First-principles data

With ωB97M-V//PBE0-D3(BJ), we obtain for the gas-phase reaction TaF4(SH) → TaF4 + SH (remark: not checked against measurements) an enthalpy of bond dissociation at 298 K of 324.3 kJ/mol, a Gibbs free energy change of the reaction at 298 K and 1 bar of 279 kJ/mol, a Gibbs free energy change of the reaction at 500 K and 1 bar of 248 kJ/mol and a Gibbs free energy change of the reaction at 700 K and 1 bar of 217 kJ/mol.

With r2SCAN+rVV10, we obtain for vacancy-compensated Sr-doped HfO2 (monoclinic, P21/c) with 3.12% Sr on cation sites and 1.56% vacancies on O sites (polar-phase (111) in-plane lattice, ε∥ = -1%, this phase in its lowest-energy epitaxial orientation, single quasirandom Hf31SrO63 supercell) (remark: not checked against measurements; the monoclinic phase is strongly distorted) a total energy relative to the ferroelectric orthorhombic (Pca2_1) film of 40.3 meV per formula unit.

With r2SCAN meta-GGA, we obtain for an O atom (bonded to 1 In, 2 Ga and 1 Zn; 3.70 Å from the defect) at an O vacancy holding one H (charge -1; as H on metal; the missing O was bonded to 2 In and 1 Zn; nearest metals In at 2.0 Å, Zn at 2.3 Å, In at 2.5 Å, Ga at 2.8 Å and Ga at 3.4 Å) in amorphous mixed oxide of indium, gallium and zinc in the atomic proportions 3:2:1 (remark: not checked against measurements; a learned potential made the glass; it may ionize in a larger cell; metals trap two of the electrons, and in HSE06 such forms are almost never as stable as charge +1; without the cell's charged background, about 0.2 eV higher per unit of positive charge; with the core hole its sign may differ) an O 1s BE shift (initial state only) vs. mean O BE of the defect-free film of 0.65 eV and an O 1s binding energy shift in the initial-state approximation, relative to the same atom without the defect of 0.12 eV.

With r2SCAN with semicore states, we obtain for an O atom (bonded to 1 In and 2 Ga at 1.81 to 2.15 Å) in a-InGaZnO4 (cooling rate 270 K/ps) (pristine structure from quench run 6) (remark: such values missed their lab check; a learned potential made the glass) an electric quadrupole coupling constant C_Q of the O-17 nucleus of -4.42 MHz.

With r2SCAN meta-GGA, we obtain for an O atom (bonded to 1 In and 3 Zn; 2.85 Å from the defect) at an O vacancy holding one H (charge -1; as H on metal; the missing O was bonded to 4 Zn; nearest metals Zn at 1.3 Å, Zn at 1.7 Å, Zn at 1.7 Å, Zn at 2.8 Å and In at 3.3 Å) in non-crystalline In-Zn oxide of metal composition In:Zn = 1:3 (remark: not checked against measurements; a learned potential made the glass; it may ionize in a larger cell; metals trap two of the electrons, and in HSE06 such forms are almost never as stable as charge +1; includes a lasting rearrangement of the glass; without the cell's charged background, about 0.2 eV higher per unit of positive charge; with the core hole its sign may differ) an O 1s BE shift (initial state only) vs. mean O BE of the defect-free film of 0.07 eV and an O 1s binding energy shift in the initial-state approximation, relative to the same atom without the defect of -0.10 eV.

Calculations on an ordered monolayer of the sulfonic acid C4H10O3S (R-SO3H → RSO3* + H*, R = butyl, H* on a surface anion) on adsorbate-free monoclinic HfO2(001) surface with rev-vdW-DF2 (remark: not checked against measurements; a small difference, which magnifies errors; at one density or more, includes a rearrangement of the surface) yield a differential reaction energy per molecule from 2.53 to 3.79 molecules/nm² (negative = favorable) of -2.8 eV.

With optB88-vdW//rev-vdW-DF2, we obtain for SiHF/RuSi(110) (CsCl-type, Ru/Si-terminated) (remark: the same calculation in rev-vdW-DF2 missed its lab check) a formation energy taking HF(g), SiH4(g) and H2(g) as reference states of -2.02 eV.

Calculations on the N(CH3)3 adsorbate on the Al/Rh-terminated RhAl(110) facet with rev-vdW-DF2 (remark: this method missed its lab check) yield a surface binding energy of the adsorbate, Eb (negative if bound) of -1.03 eV and a formation energy taking CH4(g), NH3(g) and H2(g) as reference states of 1.60 eV.

With r2SCAN meta-GGA, we obtain for an In atom (bonded to 5 O; 3.95 Å from the defect) at interstitial H (charge -1; as a hydroxyl; nearest metals Zn at 2.5 Å, Zn at 2.6 Å, Zn at 2.7 Å, In at 2.8 Å and Zn at 3.0 Å) in non-crystalline In-Zn oxide of metal composition In:Zn = 1:1 (remark: such values missed their lab check, which had only other elements; a learned potential made the glass; it may ionize in a larger cell; metals trap two of the electrons, and in HSE06 such forms are almost never as stable as charge +1; includes a lasting rearrangement of the glass) a C_Q(¹¹⁵In) of -201 MHz and an EFG asymmetry parameter η of 0.68.

Calculations on a shorted thin-film capacitor of wurtzite-structured Al0.67Sc0.33N(0001) with Ti-terminated TiN(111) as top and bottom electrodes (8 cation planes thick, ordered alloy with zigzag chains of the rarer cation, rock-salt TiN strained to fit the film, abrupt single-domain model, with 2/3 N added for each outermost cation at its top interface, polarized away from the top interface, planes counted from the interface that the polarization points away from) with r2SCAN+rVV10 (remark: not checked against measurements; the electrode is strained by up to 5.6%; an electrode reconstructed) yield a Fermi-level density of states of cation layer 1 of 0.0034 per eV per cation, a Fermi-level density of states of cation layer 2 of 0.00038 per eV per cation, a Fermi-level density of states of cation layer 3 of 4.2e-05 per eV per cation, a Fermi-level density of states of cation layer 4 of 5.9e-05 per eV per cation, a Fermi-level density of states of cation layer 5 of 0.00035 per eV per cation and a Fermi-level density of states of cation layer 6 of 0.0017 per eV per cation.

Calculations on (Ba, F) co-doped rutile TiO2 with 1 Ba replacing Ti and 2 F replacing O in 8 formula units (zero-stress geometry, most favorable configuration found, SG Imm2) with DD-PBE0 on r2SCAN+rVV10 geometries (remark: not checked against measurements; the rutile cell is partly reconstructed) yield a computed energy band gap of 4.19 eV.

Calculations on the breaking of the Si–N bond by an aqueous HF2⁻ ion in a Si(OSiH3)2(NH2)-NHSiH3 cluster representing silicon oxynitride (associative attack at 1 molar etchant, with 3 more water molecules included explicitly) with PBE0-D3(BJ)/SMD//B3LYP-D4 (remark: this method missed its lab check) yield a Gibbs free energy of association of the separated reactants into the reactant complex at 25 °C of 30.6 kJ/mol, a Gibbs energy of activation Δ‡G for TS1 measured from the isolated reactants (formation of the Si-F bond, 25 °C) of 44.3 kJ/mol, a free energy of intermediate 1 (adduct) at 25 °C with respect to the separated reactants of -14.8 kJ/mol, a G_rel(TS2) at 25 °C (Si–F bond making, isolated reactants = 0) of 25.0 kJ/mol, a Gibbs free energy of the second intermediate (adduct) relative to the separated reactants at 25 °C of -11.2 kJ/mol and a ΔG(separated reactants → H-transfer TS3) at 25 °C of 10.2 kJ/mol.